Simulation summary

Ge substituting for Sn in β-SnTe (site fraction 1/16) was studied in MACE-MPA-0 (machine-learned potential) (remark: doubtful: the cells may differ in a second way, such as a distortion that only some of them made, so their differences needn't come from the stated change), where its substitution energy equals 0.44 eV.

Within MACE-MPA-0 (machine-learned potential), Sn substituting for Al (next to 2 As and 2 P) in Al3 As2 P1 (Imm2, orthorhombic) (site fraction 1/15) is found to have a substitution energy of 1.13 eV.